As_In at the (111) intrinsic stacking fault in InAs (space group No. 216) (charge state 0) was studied in r²SCAN (VASP), where its relaxation volume at a bulk-like site far from the fault plane equals 0.8 Å^3.
Within HSE, F on O's site in monoclinic HfO2 (space group P21/c) (in its lowest form at each charge) (remark: not checked against measurements) is found to have a V_rel (q = -1, EF = VBM) of 4.2 Å^3, a charge-state -1 relaxation volume, Fermi level pinned to the conduction band edge of 4.1 Å^3, a sensitivity of the defect formation energy to biaxial tensile strain in the (001) plane, charge state -1, electron chemical potential at the VBM of -110 meV/% and a linear coefficient of E_f(ε) for uniaxial stress in the [100] direction, ε > 0 in tension, charge state -1, εF at the VBM of -88 meV/%.
Within DD-r²SCAN, B on Mg's site next to interstitial H in MgO (space group Fm-3m) (in its lowest form at each charge) (remark: not checked against measurements) is found to have an Ω_rel at q = 0 of 4.3 Å^3, a dE_f/dε for biaxial strain in the (001) plane, tension positive, q = 0 of -68 meV/%, a rate of change of the formation energy with uniaxial-stress tensile strain along [110], q = 0, lowest value over orientations of -70 meV/% and a rate of change of the formation energy with uniaxial-stress tensile strain along [110], q = 0, highest value over orientations of 6 meV/%.
The point defect Ta_i in AlN (lowest-energy state along the hop path) was studied in HSE (remark: not checked against measurements), where its V_rel (q = +2, EF = VBM) equals 20.3 Å^3 and its charge-state +2 relaxation volume, Fermi level pinned to the conduction band edge equals 34.3 Å^3.
Within r²SCAN, Al_Si-Sn_Si in Si (global-minimum configuration found for each charge state) is found to have an Ω_rel at q = 0 of 16.7 Å^3, a dE_f/dε for biaxial strain in the (001) plane, tension positive, q = 0 of -128 meV/%, a rate of change of the formation energy with uniaxial-stress tensile strain along [110], q = 0, lowest value over orientations of -89 meV/% and a rate of change of the formation energy with uniaxial-stress tensile strain along [110], q = 0, highest value over orientations of -31 meV/%.
Within r²SCAN, the point defect C_i in Ir (space group No. 225) (most favorable position, C 6-fold coordinated by Ir) (remark: rough, from a coarse k-mesh) is found to have a trace of the relaxation volume tensor of 8.9 Å^3.
Within DD-r²SCAN, Al on Hf's site next to N on O's site in HfZrO4 (space group Pc) (an ordered alloy, in its lowest form at each charge) (remark: not checked against measurements) is found to have a V_rel (q = +3, EF = VBM) of 2.1 Å^3 and a charge-state +3 relaxation volume, Fermi level pinned to the conduction band edge of 8.6 Å^3.
Within HSE, the point defect Os_Si in 4H-SiC (space group No. 186) (global-minimum configuration found for each charge state) (remark: not checked against measurements) is found to have a V_rel (q = +1, EF = VBM) of 5.5 Å^3, a charge-state +1 relaxation volume, Fermi level pinned to the conduction band edge of 5.9 Å^3, a sensitivity of the defect formation energy to biaxial tensile strain in the (001) plane, charge state +1, electron chemical potential at the VBM of -192 meV/%, a rate of change of the formation energy with uniaxial-stress tensile strain along [100], q = +1, Fermi energy at the valence band edge, lowest value over orientations of -81 meV/% and an upper limit over orientations of the formation energy vs. tensile strain slope, uniaxial stress along [100], charge +1, Fermi energy at the valence band edge of -67 meV/%.
Within r²SCAN, the point defect Os_Al in Os2Al3 (space group No. 139) (Wyckoff multiplicity 2, site symmetry 4/mmm) is found to have a point-defect relaxation volume from a 125-site supercell calculation of 2.3 Å^3, a Bader charge of the Os antisite atom of -0.08 e and a magnetic moment of the antisite Os atom of 1.29 μ_B.
Within r²SCAN, the point defect Si_i in WSi2 (space group No. 139) (remark: another form has nearly the same energy) is found to have a point-defect relaxation volume from a 225-site supercell calculation of 19.3 Å^3 and a d_min(defect–Si) of 2.18 angstrom.
Within HSE, the point defect V_As in cubic BAs (space group No. 216) (global-minimum configuration found for each charge state) (remark: the same atoms are lower as another defect; not checked against measurements) is found to have a V_rel (q = +1, EF = VBM) of -1.2 Å^3, a charge-state +1 relaxation volume, Fermi level pinned to the conduction band edge of -2.3 Å^3, a sensitivity of the defect formation energy to biaxial tensile strain in the (001) plane, charge state +1, electron chemical potential at the VBM of 17 meV/% and a linear coefficient of E_f(ε) for uniaxial stress in the [110] direction, ε > 0 in tension, charge state +1, εF at the VBM of 8 meV/%.
Within r²SCAN, H_i-H_i in monoclinic ZrO2 (global-minimum configuration found for each charge state) (remark: not checked against measurements) is found to have an Ω_rel at q = 0 of 3.7 Å^3, a dE_f/dε for biaxial strain in the (001) plane, tension positive, q = 0 of -58 meV/% and a slope of defect formation energy vs. axial tensile strain, uniaxial stress in the [100] direction, q = 0 of -7 meV/%.
P on Si's site next to interstitial H in zinc-blende SiGe (space group F-43m) (an ordered alloy, in its lowest form at each charge) was studied in DD-r²SCAN (remark: not checked against measurements), where its Ω_rel at q = 0 equals 1.8 Å^3, its dE_f/dε for biaxial strain in the (001) plane, tension positive, q = 0 equals -13 meV/%, its rate of change of the formation energy with uniaxial-stress tensile strain along [110], q = 0, lowest value over orientations equals -15 meV/% and its rate of change of the formation energy with uniaxial-stress tensile strain along [110], q = 0, highest value over orientations equals 3 meV/%.
Within r²SCAN, interstitial Cl in rhombohedral LaAlO3 (space group R-3c) (in the lowest form on its migration path) (remark: rough, as the host's stress is far from linear; a rival form or path lies close; depends on the cell's size; not checked against measurements) is found to have a V_rel (q = +1, EF = VBM) of 27.3 Å^3 and a charge-state +1 relaxation volume, Fermi level pinned to the conduction band edge of 26.4 Å^3.
Ag on Si's site in alpha-quartz SiO2 (space group P3221) (in its lowest form at each charge) was studied in HSE (remark: not checked against measurements), where its V_rel (q = -2, EF = VBM) equals 22.9 Å^3 and its charge-state -2 relaxation volume, Fermi level pinned to the conduction band edge equals -10.8 Å^3.
Within DD-r²SCAN, V_As-V_In in CuAu-I ordered In0.5Ga0.5As (space group No. 115) (ordered phase of the alloy, minimum-energy defect configuration at each q) (remark: not checked against measurements) is found to have an Ω_rel at q = 0 of -6.4 Å^3, a dE_f/dε for biaxial strain in the (001) plane, tension positive, q = 0 of 42 meV/%, a strain coefficient of the formation energy (tension positive) for uniaxial loading along [100] of the tetragonal cell with free lateral relaxation, most negative or least positive over orientations, charge 0 of -21 meV/% and a max. dE_f/dε over orientations (uniaxial stress ∥ [100], tetragonal cell, tensile ε > 0, q = 0) of 62 meV/%.
Interstitial C in OsSi (space group Pm-3m) was studied in r²SCAN, where its point-defect relaxation volume from a 216-site supercell calculation equals 10.2 Å^3, its d_min(defect–Si) equals 1.81 angstrom and its Bader net charge of the carbon atom forming the defect equals -2.07 e.
Mg_Al-H_i in alpha-Al2O3 (global-minimum configuration found for each charge state) was studied in DD-r²SCAN (remark: the pair may not be bound; not checked against measurements), where its V_rel (q = -2, EF = VBM) equals 10.3 Å^3, its charge-state -2 relaxation volume, Fermi level pinned to the conduction band edge equals -5.8 Å^3, its sensitivity of the defect formation energy to biaxial tensile strain in the (001) plane, charge state -2, electron chemical potential at the VBM equals -601 meV/%, its rate of change of the formation energy with uniaxial-stress tensile strain along [100], q = -2, Fermi energy at the valence band edge, lowest value over orientations equals -238 meV/% and its upper limit over orientations of the formation energy vs. tensile strain slope, uniaxial stress along [100], charge -2, Fermi energy at the valence band edge equals -196 meV/%.
Within HSE, the point defect Ga_N in GaN (global-minimum configuration found for each charge state) (remark: not checked against measurements) is found to have a V_rel (q = +1, EF = VBM) of 18.1 Å^3, a charge-state +1 relaxation volume, Fermi level pinned to the conduction band edge of 24.2 Å^3, a sensitivity of the defect formation energy to biaxial tensile strain in the (001) plane, charge state +1, electron chemical potential at the VBM of -355 meV/% and a linear coefficient of E_f(ε) for uniaxial stress in the [100] direction, ε > 0 in tension, charge state +1, εF at the VBM of -121 meV/%.
Within r²SCAN, the point defect Al_i in Al2Sc (space group No. 227) (remark: a host atom left its site as it relaxed) is found to have a point-defect relaxation volume from a 192-site supercell calculation of 24.8 Å^3 and a d_min(defect–Sc) of 2.39 angstrom.
Within r²SCAN, the point defect Si_Rh in Rh2Si (space group No. 62) (4c rhodium site, first neighbor a silicon atom 2.39 Å away) is found to have a point-defect relaxation volume from a 192-site supercell calculation of 1.6 Å^3, a d_min(defect–Rh) of 2.47 angstrom, an off-center displacement of the Si defect atom of 0.19 angstrom and a Bader net charge of the silicon atom forming the defect of 0.62 e.
The point defect Y_Zn in ZnO (global-minimum configuration found for each charge state) was studied in HSE (remark: not checked against measurements), where its V_rel (q = +1, EF = VBM) equals 11.2 Å^3, its charge-state +1 relaxation volume, Fermi level pinned to the conduction band edge equals 13.8 Å^3, its sensitivity of the defect formation energy to biaxial tensile strain in the (001) plane, charge state +1, electron chemical potential at the VBM equals -166 meV/% and its linear coefficient of E_f(ε) for uniaxial stress in the [100] direction, ε > 0 in tension, charge state +1, εF at the VBM equals -47 meV/%.
B bound to the N vacancy in TaN (space group No. 187) (boron with 6 Ta in its first coordination shell) was studied in r²SCAN (remark: rough, from a coarse k-mesh), where its trace of the relaxation volume tensor equals 3.8 Å^3.
The point defect Al_La in hexagonal La2O3 (space group No. 164) (global-minimum configuration found for each charge state) was studied in DD-r²SCAN (remark: not checked against measurements), where its Ω_rel at q = 0 equals -4.3 Å^3, its dE_f/dε for biaxial strain in the (001) plane, tension positive, q = 0 equals 239 meV/% and its slope of defect formation energy vs. axial tensile strain, uniaxial stress in the [100] direction, q = 0 equals 46 meV/%.
H_i-H_i in sinoite (Si2N2O) (global-minimum configuration found for each charge state) was studied in HSE (remark: not checked against measurements), where its Ω_rel at q = 0 equals 5.2 Å^3, its dE_f/dε for biaxial strain in the (001) plane, tension positive, q = 0 equals -81 meV/% and its slope of defect formation energy vs. axial tensile strain, uniaxial stress in the [100] direction, q = 0 equals -9 meV/%.
Al on In's site next to C on O's site in bixbyite In2O3 (space group Ia-3) (in its lowest form at each charge) was studied in r²SCAN (remark: not checked against measurements), where its V_rel (q = +2, EF = VBM) equals 15.3 Å^3, its charge-state +2 relaxation volume, Fermi level pinned to the conduction band edge equals 26.1 Å^3, its biaxial strain coefficient of the defect formation energy ((001) plane, tensile positive), lowest value over all orientations, charge state +2, Fermi energy at the valence-band edge equals -231 meV/%, its (dE_f/dε_∥)_max over orientations, (001) biaxial strain, tension positive, q = +2, EF = E_VBM equals -22 meV/%, its rate of change of the formation energy with uniaxial-stress tensile strain along [110], q = +2, Fermi energy at the valence band edge, lowest value over orientations equals -105 meV/% and its upper limit over orientations of the formation energy vs. tensile strain slope, uniaxial stress along [110], charge +2, Fermi energy at the valence band edge equals 28 meV/%.
Within r²SCAN, P on Ga's site in zinc-blende GaP (space group F-43m) (in its lowest form at each charge) (remark: not checked against measurements) is found to have an Ω_rel at q = 0 of -0.6 Å^3, a dE_f/dε for biaxial strain in the (001) plane, tension positive, q = 0 of 4 meV/%, a rate of change of the formation energy with uniaxial-stress tensile strain along [110], q = 0, lowest value over orientations of -30 meV/% and a rate of change of the formation energy with uniaxial-stress tensile strain along [110], q = 0, highest value over orientations of 33 meV/%.
The point defect Cl_Cu in Cu3Al (space group No. 59) (4e Wyckoff site of Cu, a shorter than b) was studied in r²SCAN, where its point-defect relaxation volume from a 192-site supercell calculation equals 11.2 Å^3, its d_min(defect–Al) equals 2.44 angstrom, its off-center displacement of the Cl defect atom equals 0.36 angstrom and its Bader net charge of the chlorine atom forming the defect equals -0.83 e.
Within r²SCAN, O migration by the interstitial mechanism in RuSi (space group Pm-3m) (at the highest saddle for diffusion in three dimensions, O next to 1 Si and 2 Ru) (remark: rough, from a coarse k-mesh) is found to have a trace of the relaxation volume tensor of 13.0 Å^3.
Within r²SCAN, H_i-H_i in InP (global-minimum configuration found for each charge state) (remark: the pair may not be bound) is found to have a V_rel (q = +2, EF = VBM) of 29.2 Å^3, a charge-state +2 relaxation volume, Fermi level pinned to the conduction band edge of 56.6 Å^3, a biaxial strain coefficient of the defect formation energy ((001) plane, tensile positive), lowest value over all orientations, charge state +2, Fermi energy at the valence-band edge of -125 meV/%, a (dE_f/dε_∥)_max over orientations, (001) biaxial strain, tension positive, q = +2, EF = E_VBM of -94 meV/%, a rate of change of the formation energy with uniaxial-stress tensile strain along [110], q = +2, Fermi energy at the valence band edge, lowest value over orientations of -82 meV/% and an upper limit over orientations of the formation energy vs. tensile strain slope, uniaxial stress along [110], charge +2, Fermi energy at the valence band edge of -38 meV/%.
The point defect Ir_Ga in InGaZnO4 (space group No. 10) (ordered cation distribution, stable (not metastable) configuration for each charge state) was studied in DD-r²SCAN (remark: not checked against measurements), where its Ω_rel at q = 0 equals 6.0 Å^3.
Within r²SCAN, F bound to a monovacancy in Al (space group No. 225) (fluorine with 3 Al in its first coordination shell) (remark: rough, from a coarse k-mesh) is found to have a trace of the relaxation volume tensor of 3.6 Å^3.